According to HSE06 at r2SCAN's lattice, the scandium-hydrogen pair (Sc_Hf–H_i) in ferroelectric orthorhombic HfO2 (charge 0, C1 symmetry) has a hydrogen–oxygen bond distance in the defect center of 0.967 angstrom and a H...O separation between the hydrogen of the defect and the closest acceptor it points towards of 2.048 angstrom.